Simulation summary

compound, space group, case, functional, remark, result
K2ZrGe2O7, "C2/c, #15", dysprosium dopant on a potassium site (Dy_{K}), DFT-HSE06, further charges may be stable; 4f levels left out, charge-state transition level (2+/0) referenced to the VBM 3.98 eV; charge-state transition level (2+/0) under the CBM 1.96 eV
SrRuTaO6, P312, "(11-22) surface, ending in O over SrRuTaO4", DFT-r2SCAN, -, surface energy 0.85 J m⁻²